Computed values

Tetrakis(dimethylamido)hafnium adsorbed on a full inhibitor layer of 2,2,6,6-tetramethyl-3,5-heptanedione (enol) (bound by Hthd + NH2* → C11H19O2* + NH3; 1.7 per nm²), less one molecule per cell, on a-Si3N4 with 4.3 NH2/nm² and 4.3 NH/nm² (1.16 nm² cell, gas at 10 Pa) was studied in transition-state theory on optB88-vdW//r2SCAN+rVV10 (remark: not checked against measurements; one patch of a glass that a learned potential made; the reference layer relaxed to a lower form; the slab has a lower form; with estimated vibrations), where its lg θ_eq for molecular adsorption at 250 °C, with no reactions considered equals -3.0.

Within HSE06 on r2SCAN geometries, a Zn atom (neighbours O at 1.90, 1.91 and 2.00 Å; H at 1.85 Å; nearest metal Zn at 2.74 Å; 1.66 Å from the defect) at an O vacancy holding two H (charge +1; as one H on metal and a hydroxyl; the missing O was bonded to 2 Ga and 2 Zn; nearest metals Zn at 1.7 Å, Ga at 1.9 Å, Ga at 2.3 Å, Zn at 2.5 Å and Ga at 3.4 Å) in amorphous multicomponent oxide with In, Ga and Zn cations in a mole ratio of 1:3:2 (remark: a learned potential made the glass; it may ionize in a larger cell; this form is never the stable one in HSE06) is found to have a s-orbital spin population in the atom's PAW sphere of 0.032 electrons, a p-electron spin moment of the atom within its PAW sphere of 0.033 electrons and a local d spin magnetization in the PAW sphere of 0.011 electrons.

a +2 charged peroxide defect (self-trapped holes) in melt-quenched amorphous InGaZnO4 (270 K/ps) (charge +2, as a peroxide ion, with O bonded to Zn at 1.99 Å, In at 2.19 Å, Zn at 2.21 Å, and O bonded to Ga at 1.86 Å, Zn at 1.96 Å) was studied in DFT (r2SCAN) (remark: a learned potential made the glass; the holes would rather be in the valence band), where its oxygen–oxygen bond length equals 1.507 Å, its highest harmonic wavenumber of the defect with the host atoms frozen equals 845 cm-1 and its average Bader effective charge of the O in question equals -0.71 e.

Within r2SCAN+rVV10//rev-vdW-DF2, CH3CH2CH2CH(ads) → CH3CH2CH2C(ads) + H(ads) on the Co(0001) surface (remark: not checked against measurements) is found to have a reaction energy for separately adsorbed reactants and products of -0.47 eV.

Within r2SCAN on r2SCAN+rVV10 geometries, a surface Ni atom (bonded to 6 Al and 3 Ni, and to C of the adsorbate; level with the adsorbate-free surface's top heavy atom; one of 2 alike) beside reacted CF2 (split into CF (on Al and Ni) and F (on Al)) on clean NiAl(110) surface (coverage 1.08 per nm²) (remark: other products may be lower) is found to have a net Bader charge of the nickel atom in the ground state of -1.14 e and a Bader charge of Ni with the core hole (hole charge included) of -0.54 e.

missing oxygen atom in amorphous In-Zn oxide with an In-to-Zn atomic ratio of 5:1 (174-atom sample no. 6) was studied in HSE06 + transition-state theory with r2SCAN prefactors (remark: a learned potential made the glass; not checked against measurements), where its E_a(D) of the defect (q = +2, 100–400 °C) equals 1.28 eV and its log D_0 (base 10, D_0 in cm²/s) from the Arrhenius relation D = D_0 exp(-E_a/kT), q = +2, 100 to 400 °C equals -1.1.

monoclinic (P21/c) Hf0.5Zr0.5O2 with Ti on 6.25% of the cation sites (clamped to the polar phase's (111) plane at +2% biaxial strain, in its own lowest orientation, one quasi-random Hf15Zr15Ti2O64 cell) was studied in DFT (r2SCAN) (remark: not checked against measurements), where its relative energy with respect to the ferroelectric Pca2_1 film equals -15.8 meV per formula unit.

the transition state of the gas-phase protolysis MoO2Br2 + H2O2 → MoO2(OOH)Br + HBr (singlet path) was studied in ωB97X-D3(BJ), where its r(H–Br) for the bond being formed equals 1.65 Å and its Mayer's bond order for the nascent hydrogen-bromine bond equals 0.57.

Within rev-vdW-DF2//r2SCAN+rVV10, an inhibitor layer of acetylacetone (enol) (bound by Hacac → C5H7O2* + ½ H2) on clean TiN(100) surface (1.78 nm² cell) (remark: r2SCAN+rVV10 missed its lab check on layers' densities and losses; its electronic state is in doubt) is found to have a reaction energy per newly adsorbed molecule as the surface density rises from 0 to 0.6 molecules/nm² of -1.87 eV, a reaction energy per newly adsorbed molecule as the surface density rises from 0.6 to 1.1 molecules/nm² of -2.01 eV, a reaction energy per newly adsorbed molecule as the surface density rises from 1.1 to 1.7 molecules/nm² of -2.09 eV, a reaction energy per newly adsorbed molecule as the surface density rises from 1.7 to 2.2 molecules/nm² of -2.08 eV, a reaction energy per newly adsorbed molecule as the surface density rises from 2.2 to 2.8 molecules/nm² of -1.99 eV and a reaction energy per newly adsorbed molecule as the surface density rises from 2.8 to 3.4 molecules/nm² of -1.48 eV.

Within r2SCAN on r2SCAN+rVV10 geometries, a Ga atom (in a molecule with no bond to the surface; bonded to 3 C) of intact adsorbed GaEt3 on amorphous SiO2 surface at a coverage of 4.1 Si-CH3 groups per nm² (coverage 0.69 per nm²) (remark: one small patch, and a learned potential made the glass) is found to have a net Bader charge of the gallium atom in the ground state of 1.26 e, a Bader charge of Ga with the core hole (hole charge included) of 1.52 e and a Bader electrons gained by the adsorbate upon core-hole creation (overestimates the charge transfer) of 0.09.

Mo in place of one Si atom 4.9 Å below the Ni/Si-terminated NiSi(111) surface (axes b < a < c) was studied in rev-vdW-DF2, where its perpendicular height of molybdenum measured from the outermost atoms of the clean surface equals -4.50 Å, its off-site displacement of Mo equals 0.49 Å, its shortest Mo–Ni distance equals 2.44 Å, its shortest Mo–Si distance equals 2.59 Å, its Bader charge on Mo equals 0.64 e and its max. host atom displacement equals 0.61 Å.

A surface As atom (bonded to 3 Ga, and to Si of the adsorbate; 0.4 Å below the adsorbate-free surface's top heavy atom) beside reacted SiH2Cl2 (split into ClH2Si (on As) and Cl (on Ga)) on clean GaAs(110) surface (coverage 0.74 per nm²) was studied in r2SCAN ΔSCF on r2SCAN+rVV10 geometries (remark: its lab check passed, but had no case like this; its calibration, in a metal, may not carry over; other products may be lower), where its binding energy E_b of the arsenic 3d5/2 level with respect to the vacuum level of the surface without adsorbates (calibrated to one measured line) equals 46.22 eV.

the gas-phase reaction BMe3 + NH3 → BMe2(NH2) + CH4 was studied in transition-state theory on PBE0-D3(BJ) (remark: not checked against measurements; the barrier from the reactants' complex may be much higher), where its log10 of the effective first-order rate constant in s⁻¹ for 100 Pa of coreactant at 200 °C equals -7.4, its log10 of the effective first-order rate constant in s⁻¹ for 100 Pa of coreactant at 300 °C equals -5.7 and its log10 of the effective first-order rate constant in s⁻¹ for 100 Pa of coreactant at 400 °C equals -4.4.

Mo((CH3)3CN)2(HN(CH3)2)(NH) adsorbed on Mo/N-terminated β-Mo2N(001) was studied in rev-vdW-DF2 (remark: this method missed its lab check), where its formation energy (reference phases: Mo(s), CH4(g), NH3(g), H2(g)) equals 4.08 eV.

Within rev-vdW-DF2, NH3 adsorbed on Ru(0001) precovered with 1.3 (Cp) per nm² (1.59 nm² cell) is found to have a net Bader charge of the adsorbate of 0.11 e, a work-function difference between the surface with and without the adsorbate of -0.41 eV and a highest adsorbate normal-mode frequency (harmonic approximation) of 3425 cm-1.

near-interface trivalent silicon (two Si back bonds, one O back bond), HfO2/SiO2 bilayer on Si(001) (0.6 Å into the Si from interface 1, the upper (001) face of Si against SiO2, total charge 0, reaction: Si• + HF → Si-F + H) was studied in RPBE + transition-state theory with a kT/h prefactor (remark: one path at one site in one model; the released atom ends up bonded, not free; not checked against measurements), where its log10 of the ZPE-corrected forward rate constant in s⁻¹ at 125 °C equals -6.4, its log10 of the ZPE-corrected forward rate constant in s⁻¹ at 400 °C equals 1.7, its log10(k_reverse [s⁻¹]) at 125 °C, incl. ZPE equals -4.0 and its log10(k_reverse [s⁻¹]) at 400 °C, incl. ZPE equals 3.1.

an O vacancy holding one H in amorphous In-Ga-Zn oxide (In:Ga:Zn = 1:1:4) (charge +1, with H bonded to Ga at 1.71 Å, Zn at 1.74 Å, and 2.79 Å from the nearest O) was studied in DFT (r2SCAN) (remark: a learned potential made the glass; this method's wavenumbers just missed their lab check), where its top harmonic frequency among the H vibrations equals 1370 cm-1 and its Bader charge of H equals -0.45 e.

Interstitial Pt in zinc-blende InP (F-43m) was studied in r2SCAN+rVV10 with HSE06 band edges (remark: a lower state may be missing; a further charge may be stable), where its lowest charge state that is stable equals 0.00 e.

Within PBE0-D3(BJ)//ωB97X-D3(BJ), the gas-phase dissociative ionization e⁻ + (CH2SiH2)2 → C2H7Si2⁺ (SMILES [CH]1[SiH2]C[SiH2]1) (rearranged) + H + 2 e⁻ (parent molecule: 1,3-disilacyclobutane) (remark: not checked against measurements) is found to have a 0 K thermochemical limit for the reaction of 10.58 eV.

Within r2SCAN on HSE06 geometries, F on O's site next to N on O's site in wurtzite ZnO (P63mc) (charge +1, spin 1/2, about Cs symmetry, nucleus: O with 4 Zn at 1.93 to 1.98 Å, 3.21 Å from the atom with the most spin, mean of 2 alike) is found to have a ¹⁷O quadrupolar coupling constant C_Q of -0.55 MHz and a net spin within the atom's Voronoi cell of 0.011 electrons.

Within r2SCAN+rVV10, pyridine adsorbed on a free sheet of graphene (coverage 0.77 per nm², intact) is found to have a net Bader charge of the adsorbate of 0.01 e and a ΔΦ_ads of 0.00 eV.

SiH2Cl2 adsorbed on Sc/Si-terminated ScSi(010) (axes c < a < b) was studied in rev-vdW-DF2 (remark: some starts fell apart, so it may be short-lived), where its shortest Cl–Sc bond length between adsorbate and surface equals 2.46 Å, its shortest Si–Sc bond length between adsorbate and surface equals 2.96 Å, its maximum Cl–Si bond distance in the adsorbate equals 2.50 Å and its Si-H bond length of the adsorbed species equals 1.50 Å.

gaseous ZnMe(SH) (name: methyl(sulfanyl)zinc) was studied in ωB97M-V//ωB97X-D3(BJ), where its E(cation//cation) − E(cation//neutral) equals -0.15 eV.

Within hybrid DFT (HSE06), the N dopant at the O site of amorphous Ga-Zn-O with cation ratio Ga:Zn = 2:1 (at an O site originally bonded to Ga at 1.85 Å, Ga at 2.03 Å, Zn at 2.12 Å, Zn at 2.15 Å, Fermi level at the conduction band minimum, against ½N2 and ½O2) (remark: a learned potential made the glass; not checked against measurements, and a related check on crystals missed; one site in one model) is found to have a formation energy in charge state -1 of 3.23 eV.

Pca2₁ HfO2 with 18.8% Ti on the cation sites (stress-free, one quasi-random Hf26Ti6O64 cell, single domain, axis 1 the long one and 3 along the polarization as counted from fluorite) was studied in DFT (r2SCAN) (remark: not checked against measurements; functionals disagree widely), where its piezoelectric constant e33 equals -2.94 C/m².

electron attachment to an isolated B(CF3)2 molecule with dissociation into neutral B(CF3) and the CF3⁻ anion was studied in ωB97M-V//ωB97X-D3(BJ) (remark: not checked against measurements), where its 0 K thermochemical limit for the reaction equals 1.40 eV.

A C atom (bonded to 3 H and C; C-C 1.48 Å) of intact adsorbed acetone on bare alpha-Al2O3 (0001) (coverage 0.73 per nm²) was studied in r2SCAN ΔSCF on r2SCAN+rVV10 geometries (remark: not checked against measurements), where its core-level C 1s binding-energy shift (relative to C bonded to 3 H and C in gaseous acetone) equals -0.21 eV, its initial-state part of the C 1s shift (relative to C bonded to 3 H and C in gaseous acetone) equals 0.86 eV and its final-state (screening) part of the C 1s shift (relative to C bonded to 3 H and C in gaseous acetone) equals -1.07 eV.

Within r2SCAN + T-matrix and Boltzmann transport, C replacing O in monoclinic HfO2 (threefold O site, charge -2, no free-carrier scattering, 1e20 defects/cm³, axes a < b < c) (remark: this method missed its lab check on dopants that give free carriers; the defect's scattering is probably a little low; the host's anharmonic force constants fit less well than usual) is found to have a lattice contribution to the thermal conductivity parallel to a at 300 K of 11.2 W/mK, a phonon thermal conductivity in the b direction at 300 K of 12.5 W/mK and a κ_ph (⊥ ab, T = 300 K) of 9.57 W/mK.

Interstitial Cl in MgAl2O4 spinel was studied in r2SCAN with HSE06 band edges (remark: a lower state may be missing; a charge may not be stable; a further charge may be stable; the carriers may be the host's own), where its highest thermodynamically stable charge state equals 3 e.

Mo self-diffusion along the coincidence interface of Mo(110) with bcc Ta(110) (matched at 9:8 surface cells, rotated by 19.5°, Ta strained by 1.1% and 1.1%) was studied in DFT (PBEsol) (remark: the same calculation in r2SCAN missed its lab check; an idealized interface; metastable, as the host can rebuild around the defect; an atom of the conductor has entered the other material), where its sum of migration energy along [-111] and any defect formation energy equals 4.60 eV and its sum of migration energy along [1-12] and any defect formation energy equals 4.60 eV.

a single Rh atom on free-standing graphene with a V_C monovacancy, 6% biaxial tensile strain was studied in RPBE on r2SCAN+rVV10 geometries (remark: not checked against measurements; leaving the opening costs more), where its out-of-plane migration barrier through the layer from the landing site equals 1.58 eV.

h-BN-like AlN with 41.7% Sc substitution on the cation sublattice, layers constrained to be planar (clamped to the wurtzite phase's (0001) plane at -2% biaxial strain, one quasi-random Al28Sc20N48 cell) was studied in DFT (r2SCAN) (remark: the same calculation in HSE06 missed its lab check), where its calculated energy band gap (counting any defect levels) equals 1.63 eV.